crystal; case; theory; remark; reaction energy to the adsorbed products relative to the separated reactants (annealed surface) [eV]
amorphous HfO2 with 6.7 OH per nm² after the reaction O-H* + Ru(EtCp)(dmpd) → O-Ru(EtCp)* + Hdmpd; reaction Ru(EtCp)* + H2 → RuH(EtCp)* + H* (with that H on an atom that held the fragment), 1.19 nm² of surface per supercell; r²SCAN+rVV10; "not checked against measurements; one patch of a glass that a learned potential made; the reference surface relaxed to a lower form"; 0.37